Computed values

Q: What does DD-r2SCAN give for P on O's site in β-Ga2O3 [C2/m] (on the O site with 3 Ga neighbours at a mean 1.91 Å, net spin 0 μB at charge +3 and 1 μB at charge +2, in a metastable form at charge +3) (remark: it has rearranged away from the named sites; a lower electronic state was found; one charge is never the lowest (negative U); other motions may carry the capture; one vibration describes it poorly; the host also self-traps holes; from an extrapolated curve; such barriers missed their lab check, and real ones can be far lower)?
A: The nonradiative hole capture barrier in the Marcus approximation, charge state +2 before capture is 0.12 eV.

Task: estimate the PBEsol result for diffusion of Sn through the fcc Ir lattice (remark: the same calculation in r2SCAN missed its lab check).
Answer: diffusion barrier of the Sn_IrV_Ir pair 2.80 eV

Task: estimate the r2SCAN+rVV10//rev-vdW-DF2 result for the reaction HCOOH* → HCO* + OH* on Ru(0001) precovered with 1.9 (MeCp) per nm² (cell cross-section 1.59 nm^2) (remark: not checked against measurements; an adsorbed state may be short-lived).
Answer: reaction energy with each species adsorbed separately -0.75 eV

Task: estimate the rev-vdW-DF2 result for Si-terminated TaSi2(10-12) with subsurface interstitial N (N coverage 4.9 atoms/nm² (5 per cell), most weakly bound atom at its most stable site 2.15–4.3 Å below the surface, the rest staying adsorbed).
Answer: z(N) − z(top atoms of clean surface) -2.67 angstrom, shortest N–Si distance 1.73 angstrom, shortest N–Ta distance 2.06 angstrom, minimum separation between this N and the remaining N adatoms 3.16 angstrom and Bader charge on N -2.10 e

Task: estimate the harmonic transition-state theory on optB88-vdW//rev-vdW-DF2 result for the decomposition Mo(OH)Cl4* → MoCl4* + OH* on MoSi2(110) (tetragonal, Mo/Si-terminated) (remark: the same calculation in rev-vdW-DF2 missed its lab check on barriers).
Answer: log10 of the rate constant of the forward reaction in s⁻¹ at 200 °C 4.7, log10 of the rate constant of the forward reaction in s⁻¹ at 300 °C 6.2, log10 of the rate constant of the forward reaction in s⁻¹ at 400 °C 7.2 and base-10 logarithm of the per-site reverse rate constant in s⁻¹ at 300 °C and unit coverages 3.6

Q: What does LC-ωPBE-D3(BJ)/SMD//B3LYP-D4 give for the Si-Si oxidation step for Si in NH3/H2O2/H2O solution (cluster model: SiH2F-SiH3) (3 additional explicit water molecules, 1 M preassociated etchant, stepwise oxidation) (remark: this method missed its lab check)?
A: The ΔG of the reactant complex vs. separated reactants (25 °C) is 22.3 kJ/mol, the ΔG(separated reactants → TS1) for Si-O formation with 2 H transfers at 25 °C is 25.9 kJ/mol, the G_rel of the intermediate (adduct, 25 °C, separated reactants as reference) is 1.3 kJ/mol, the ΔG(TS2) vs. separated reactants (Si–O formation, Si–Si and O–O scission, H transfer, 25 °C) is 51.7 kJ/mol and the G_rel of the product complex (25 °C, reference: infinitely separated reactants) is -517.2 kJ/mol.

Q: What does HSE06 ΔSCF on r2SCAN geometries give for a Ga atom (with a share of the trapped electrons; neighbours O at 1.88, 1.91 and 1.93 Å; nearest metal In at 2.96 Å; 1.59 Å from the defect) at an O vacancy (charge 0; the missing O was bonded to 3 In and 1 Ga; nearest metals Ga at 1.6 Å, In at 2.0 Å, In at 2.6 Å, In at 2.6 Å and In at 3.6 Å) in amorphous In-Ga-Zn oxide (In:Ga:Zn = 3:2:1) (remark: not checked against measurements; a learned potential made the glass)?
A: The Ga 2p chemical shift in binding energy, referenced to the average of all Ga sites in the defect-free film is -0.80 eV.

Task: estimate the PBEsol on HSE06 geometries result for Zr on the Hf site neighboring Sn on the Hf site in monoclinic HfO2 (charge -1, spin 1/2, about C1 symmetry, nucleus: O with 1 Zr at 2.02 Å, 1 Hf at 2.10 Å and 1 Sn at 2.10 Å, 2.1 Å from the atom with the most spin) (remark: this charge is never the stable one).
Answer: isotropic ¹⁷O hyperfine constant A_iso -68.0 MHz, ¹⁷O anisotropic hfi parameter (A∥ − a)/2 -8.70 MHz, oxygen-17 quadrupole coupling constant (QCC) -2.72 MHz and net unpaired spin inside the atomic Voronoi polyhedron 0.065 electrons